[HSE06 on r2SCAN geometries] amorphous mixed oxide of indium, gallium and zinc in the atomic proportions 2:1:2, Zn atom (bonded to 4 O at 1.95 to 2.20 Å), defect-free, quenched sample 3 (remark: such values missed their lab check; a learned potential made the glass): C_Q(⁶⁷Zn) = 28.2 MHz
[PBE0-D3(BJ) on a saddle from the learned potential OrbMol-v2] gas-phase addition pathway from CrO2Cl2 + HCl to CrO(OH)Cl3 (remark: not checked against measurements; DFT didn't confirm this saddle): electronic energy of the singlet transition state relative to the separated reactants = 109.0 kJ mol⁻¹
[transition-state theory on rev-vdW-DF2//r2SCAN+rVV10] amorphous Si3N4 with 4.3×10¹⁴ cm⁻² NH2 and 4.3×10¹⁴ cm⁻² NH, reaction N-H* + Hf(NMe2)4 → N-Hf(NMe2)3* + HNMe2 (Hf(NMe2)4 = tetrakis(dimethylamido)hafnium), 1.16 nm² cell, gas at 10 Pa (remark: this method missed its lab check on sticking probabilities; crowded by its periodic images; includes a surface proton's move; its edge-sharing tetrahedra may be unusually reactive; one patch of a glass that a learned potential made; the adsorbed molecule has a nearly broken bond; the slab has a lower form): log10(net TOF / s⁻¹) at 150 °C, without competing reactions = 0.6, log10(net TOF / s⁻¹) at 250 °C, without competing reactions = -0.8, log10(net TOF / s⁻¹) at 350 °C, without competing reactions = -1.7, log10(net TOF / s⁻¹) at 450 °C, without competing reactions = -2.4
[ωB97M(2)//PBE0-D3(BJ)] gas-phase reaction SbMe3 + HF → SbMe2F + CH4 (remark: not checked against measurements): enthalpy of reaction at 298 K = -82.7 kJ mol⁻¹
[r2SCAN] a-InGaZnO4 (cooling rate 270 K/ps), O atom (bonded to 2 In and 1 Ga; 3.85 Å from the defect) at interstitial H (charge -1; as H on metal; nearest metals Zn at 1.7 Å, In at 1.8 Å, Ga at 3.0 Å, Zn at 3.0 Å and Ga at 3.5 Å) (remark: such values missed their lab check; a learned potential made the glass; usually not the lowest form at this charge): ¹⁷O NMR quadrupolar coupling parameter C_Q = 5.47 MHz, EFG tensor asymmetry = 0.29
[r2SCAN+rVV10] pristine Ru(0001), reaction Ru(EtCp)(NC4H4) → C11H12NRu* + H* (by C-H scission; Ru(EtCp)(NC4H4) = (ethylcyclopentadienyl)(pyrrolyl)ruthenium) at a full inhibitor layer of acetic acid (bound by AcOH → C2H3O2* + ½ H2; 7.6 per nm²), less one molecule per cell,, 1.57 nm² cell: atoms-in-molecules (AIM) charge of the reacting C atom at the transition state = 0.15 e, atoms-in-molecules (AIM) charge of the reacting H atom at the transition state = 0.01 e
[PBE0-D3(BJ)] gas-phase reaction AlMe3(OMe2) → AlMe3 + Me2O: Al-O bond length to the leaving ligand in the reactant = 2.023 Å, Wiberg-Mayer bond order to the leaving group (total) = 0.33, reciprocal of the compliance constant of the bond that breaks = 81 N/m, sum of Bader atomic charges over the leaving ligand in the reactant = -0.01 e, unrelaxed electronic dissociation energy = 106 kJ mol⁻¹
[transition-state theory on HSE06-D3(BJ)//r2SCAN+rVV10] amorphous Al2O3 surface with an OH density of 7.2 nm⁻², reaction O-H* + Mo(PhEt)2 → O-Mo(PhEt)(PhEt·H)* (Mo(PhEt)2 = bis(ethylbenzene)molybdenum) at a full inhibitor layer of acetic acid (bound by AcOH + OH* → C2H3O2* + H2O; 5.4 per nm²), 1.11 nm² cell, gas at 10 Pa (remark: not checked against measurements; a spectator ligand has slipped on or left its metal; an unconfirmed saddle; one patch of a glass that a learned potential made; the product can fall back, so it assumes a further step that takes 1 s; the reference layer relaxed to a lower form; the slab has a lower form; with estimated vibrations): log10(net TOF / s⁻¹) at 150 °C, without competing reactions = -55.7, log10(net TOF / s⁻¹) at 250 °C, without competing reactions = -45.5, log10(net TOF / s⁻¹) at 350 °C, without competing reactions = -39.5
[RPBE//rev-vdW-DF2] the reaction Mo(OH)* → MoO* + H* on Mo(110) (remark: this method puts whole depositions too far uphill): reaction energy for separately adsorbed reactants and products = -0.83 eV
[rev-vdW-DF2//r2SCAN+rVV10] GaN(0001), with OH on three in four of the top Ga atoms and H2O on the rest, reaction O-H* + Hf(NMe2)4 → O-Hf(NMe2)3* + HNMe2 (first ligand exchange), 1.05 nm² cell (remark: not checked against measurements; the polar slab has an unscreened field): precursor-state adsorption energy before reaction (negative = bound) = -0.86 eV
[BEEF-vdW on rev-vdW-DF2 geometries] silanol-terminated alpha-quartz SiO2(0001) (9.7 OH nm⁻², all geminal), ordered monolayer of the silanetriol C6H8O3Si (O-H* + R-Si(OH)3 → O-Si(OH)2R* + H2O, R = phenyl) (remark: not checked against measurements; the silanes aren't cross-linked; a small difference, which magnifies errors; at one density or more, includes a rearrangement of the surface): grafting energy per additional molecule between grafting densities of 3.25 and 4.87 nm⁻² (negative = favourable) = 0.0 eV
[scalar-relativistic CCSD(T)] isolated system of one neutral nitrogen atom and one neutral gallium atom, lowest electronic state found, classical scattering by the repulsive part of the potential, by centre-of-mass energy (remark: not checked against measurements): momentum-transfer cross section at 100 eV = 2.20 Å², momentum-transfer cross section at 300 eV = 1.23 Å², momentum-transfer cross section at 1000 eV = 0.590 Å², momentum-transfer cross section at 3000 eV = 0.258 Å²